ordered Ba0.5Sr0.25Ca0.25S [No. 10] | r2SCAN meta-GGA (remark: doubtful) | electron effective mass 0.45 m0
Y4N2O3 [No. 12] | r2SCAN meta-GGA | electron effective mass 0.87 m0
Al2CS [P-4m2] | MS2 | electron effective mass 0.27 m0
Cs2Au2HfSe3S [No. 1] | rev-vdW-DF2 | electron effective mass 0.25 m0
AcRhH6 [No. 166] | WC | electron effective mass 0.50 m0
K2LiScI6 [No. 87] | r²SCAN+D3(BJ)-ATM (remark: doubtful) | electron effective mass 2.14 m0
ordered Mg0.25Hg0.25Zn0.5Te [No. 8] | DFT (PBEsol) | electron effective mass 0.06 m0
ordered NaAgBr1.5I0.5 [No. 5] | r²SCAN+D3(BJ)-ATM | electron effective mass 0.34 m0
Ga7PAs6 [No. 119] | HSE06 hybrid DFT | electron effective mass 0.07 m0
Mg2HgCd3S3Te3 [No. 157] | HSE06 hybrid DFT | electron effective mass 0.17 m0
ordered Cd0.25Zn0.75Se0.5Te0.5 [No. 8] | r2SCAN meta-GGA | electron effective mass 0.12 m0
ordered MgSe0.8Te0.2 [No. 160] | r²SCAN+rVV10 | electron effective mass 0.21 m0